Simulation summary

| crystal | symmetry | theory | remark | result | lab value |
|---|---|---|---|---|---|
| Pb2Sn4SSe5 | Cm, No. 8 | MACE-MPA-0 (machine-learned potential) | - | lowest zone-center optical phonon frequency (negative if imaginary) 20.48 cm⁻¹ | - |
| CaCl2 | Fm-3m, No. 225 | DFT (PBEsol) | - | calculated Eg^dir 4.714 eV | CaCl2 (Pnnm): band gap = 10.5 eV (single crystal, XPS and quantum yield) |
| YScAlN3 | P3m1, No. 156 | B3LYP | - | calculated Eg 1.88 eV | - |
| Mo2SSe2Te | P3m1, No. 156 | r2SCAN meta-GGA | doubtful: it includes the strain energy of another functional's geometry | heat of formation -0.64 eV/atom | - |